Calculated properties

Calculations on CoPtNi2Si4 in I4mm (I4mm order with 20% unlike pairs) with DFT-HSE06 (remark: doubtful: it includes the strain energy of another functional's geometry) yield a relative energy vs. the I4mm ordering with 100% heteroatomic pairs of 2.057 meV atom⁻¹.